Simulation summary

When tetragonal RuTa (+2% biaxial strain in the (001) plane) is calculated with PBE, the out-of-plane strain normal to (001) is -2.441 %.
When tetragonal Nb4N3 (+2% biaxial strain in the (001) plane) is calculated with PBEsol, the out-of-plane strain normal to (001) is -0.877 %.
We ran r2SCAN on tetragonal ZnCu2GeTe4 (space group I-42m) (+0.5% biaxial strain in the (001) plane) and found that its out-of-plane strain normal to (001) is -0.573 %.
When tetragonal MnO (space group I-4m2) (-0.75% biaxial strain in the (001) plane) is calculated with LDA, the out-of-plane strain normal to (001) is 1.213 %.
When La2Sc2SnSi (space group I4mm) (-0.5% biaxial strain in the (001) plane) is calculated with PBEsol, the out-of-plane strain normal to (001) is 0.318 %.
We ran PBE on tetragonal TiZr3O8 (space group I-42m) (-1.5% biaxial strain in the (001) plane) and found that its out-of-plane strain normal to (001) is 1.021 %.
When tetragonal In3Ru (space group P42/mnm) (+1.2% biaxial strain in the (001) plane) is calculated with r2SCAN, the out-of-plane strain normal to (001) is -1.357 %.
We ran PBEsol on tetragonal CoBe12 (space group I4/mmm) (-1% biaxial strain in the (001) plane) and found that its out-of-plane strain normal to (001) is 0.183 %.
We ran PBE on SrCuO2 (space group Cmcm) (-0.5% biaxial strain in the (001) plane) (remark: doubtful) and found that its out-of-plane strain normal to (001) is 0.240 %.
We ran PBEsol on tetragonal Zr2N (space group P42/mnm) (-4.5% biaxial strain in the (001) plane) and found that its out-of-plane strain normal to (001) is 3.156 %.
When LaLuAl2O6 (space group I-42m) (-0.75% biaxial strain in the (001) plane) is calculated with PBE, the out-of-plane strain normal to (001) is 0.572 %.
We ran rev-vdW-DF2 on tetragonal Mn4SeTe3 (space group P4mm) (-1% biaxial strain in the (001) plane) and found that its out-of-plane strain normal to (001) is 0.848 %.
We ran PBEsol on tetragonal MoW3O12 (space group P4mm) (-0.75% biaxial strain in the (001) plane) and found that its out-of-plane strain normal to (001) is 0.709 %.
We ran PBE on Ga2Al3As5 (space group I-4m2) (+0.8% biaxial strain in the (001) plane) and found that its out-of-plane strain normal to (001) is -0.734 %.
We ran PBEsol on L10 FePt (space group P4/mmm) (+1.5% biaxial strain in the (001) plane) and found that its out-of-plane strain normal to (001) is -1.594 %.
We ran LDA on Sr2AlNbO6 (space group P4/mmm) (+0.8% biaxial strain in the (001) plane) and found that its out-of-plane strain normal to (001) is -0.511 %.